First-principles data

Task: estimate the r2SCAN meta-GGA result for the vacancy–vacancy complex (V_O–V_Al) in alpha-Al₂O₃ (charge -1, atom: Al with 6 O at 1.83 to 1.98 Å, 2.4 Å from the defect).
Answer: ground-state partial charge on aluminum from Bader analysis 2.52 e and defect-induced change in the Bader charge on aluminum 0.01 e

Task: estimate the r2SCAN meta-GGA result for B on Al's site next to interstitial N in wurtzite AlN [P63mc] (charge -1, atom: Al with 5 N at 1.85 to 2.16 Å, 2.2 Å from the defect).
Answer: ground-state partial charge on aluminum from Bader analysis 2.41 e and defect-induced change in the Bader charge on aluminum 0.01 e